Calculated properties

Within PBEsol, SrCaAg$_4$S$_4$ [C2/m, monoclinic] is found to have a formation energy per atom of -0.9 eV atom⁻¹.

Within HSE06, BaPtCd$_3$ [I4mm, tetragonal] is found to have a formation energy per atom of -0.5 eV atom⁻¹.

Within PET-MAD-S 1.6 (machine-learned potential), MoVN$_2$ [P$\bar{6}$, hexagonal] is found to have a formation energy per atom of -1.0 eV atom⁻¹.

HfZrTa$_2$Ge$_2$ [I4mm, tetragonal] was studied in PBEsol, where its formation energy per atom equals -0.7 eV atom⁻¹.

Within rMS-RPBEl, Ca$_2$Au$_3$Si [Pmm2, orthorhombic] is found to have a formation energy per atom of -0.7 eV atom⁻¹.

Gd$_2$AsO$_2$ [I4/mmm, tetragonal] was studied in PBEsol, where its formation energy per atom equals -2.7 eV atom⁻¹.

Within PBEsol, Ca$_4$Zn$_2$NiRu$_3$ [Cm, monoclinic] is found to have a formation energy per atom of 0.0 eV atom⁻¹.

InPO$_2$ [R$\bar{3}$m, rhombohedral] was studied in SevenNet-l3i5 (machine-learned potential) (remark: doubtful: it relaxed to a cell whose proportions differ from the given one's by over 8%), where its formation energy per atom equals -0.8 eV atom⁻¹.